First-principles data

WIn₂O₄ (space group Fd-3m, cubic) by r²SCAN => volume 18.6 Å^3/atom
Co₂Mn (space group P-3m1, trigonal) by r²SCAN => G 84 GPa, E-modulus 214 GPa
Sc2Hf3MoN6 (space group C2/m), interstitial H by r²SCAN => H binding energy (one added atom) -1.79 eV, volume change on inserting one H atom 3.3 Å3, total magnetic moment of the cell with one extra H atom relative to the pristine cell 0.00 μB
WB₂(10-11) surface (space group R-3m, rhombohedral) by r²SCAN => work function 4.58 eV
RhNi₄TaTe₂ (space group I4/mmm, tetragonal) by r²SCAN => calculated bandgap energy 0.00 eV
PdAlF7 (space group P21/c) by r²SCAN+rVV10 => crystallographic density Dx 4.37 g/cm3, decomposition energy (negative if stable) 36 meV per atom, cohesive energy (E_coh) 4.07 eV per atom
NbFeSn (space group Pnma) by r²SCAN => G 58 GPa, E-modulus 152 GPa
Re₃ZnN₆(10-16) surface (space group P6₃/mcm, hexagonal) by r²SCAN => γ_surf 1.28 J/m²
CuGe₇V₁₆O₄₈ (space group P-1, triclinic) by r²SCAN+U => ΔEf -2.18 eV per atom
Zn2InAlAs2S2 (space group P21) by r²SCAN => volume 22.5 Å^3/atom
Be₂LiBO₄ (space group Pc, monoclinic), neutral O vacancy, O-rich by r²SCAN => E_f 7.40 eV
Ag4ScSn3Te8 (space group R-3m) by r²SCAN => ΔEf -0.35 eV per atom